DFT results

NbO in Pm-3m, neutral O vacancy, 24-atom cell by DFT (PBEsol) → density of states within about 0.4 eV of the Fermi level 0.403 states/eV per atom
CsLiTeO$_{4}$ in I$\bar{4}$ by DFT (PBE) → computed smallest direct gap 2.851 eV
Li$_{4}$C$_{2}$PN$_{3}$ in Amm2, (110) facet, 4.0 Å film by HSE06@PBE → ionization energy 5.5 eV
Pb$_{2}$CdHg$_{3}$Se$_{2}$Te$_{4}$ in Cm by LAK → mean electron effective mass 0.25 m_e
ZrTiO4 in P21, (001) surface, 10.3 Å film by RPBE → ionization energy 4.0 eV
BiAlS$_{3}$ in P3m1, sheet, 1 layer by MACE-MPA-0+D3(BJ) (machine-learned potential) → formation energy -0.7 eV/atom
Mn$_{3}$Ni$_{3}$AsP$_{2}$ in P$\bar{6}$ by DFT (PBEsol) → formation energy -0.5 eV/atom
IrCoSi$_{4}$ in R$\bar{3}$m, (11$\bar{2}$0) facet, 7.7 Å film by DFT (PBEsol) → surface energy 1.7 J/m2
BaCd$_{2}$Sb$_{2}$ in P$\bar{3}$m1, (11$\bar{2}$0) facet, 7.3 Å film by DFT (PBE) → electron affinity 3.3 eV
Pd3P in Pnma, (010) surface, 7.4 Å film by r2SCAN meta-GGA → computed band gap 0.0 eV; vs observed: bulk Pd3P (Fe3C type, oP16, Pnma): band gap 0 eV (a metal, no gap)
Ga3PAsSb in P3m1, (11-20) surface, 4.1 Å film by SevenNet-l3i5 (machine-learned potential) → surface energy 0.4 J/m2
GeSiN$_{2}$O in P2$_{1}$ by HSE03 → computed smallest direct gap 5.075 eV